Calculated properties

crystal, space group, method, color coordinate L*, a* coordinate in CIELAB color space, yellowness (b*), CIELAB chroma C*
Rh₂TiGa, Fm3̄m, DFT-r2SCAN, 74, 4, 0.00, 4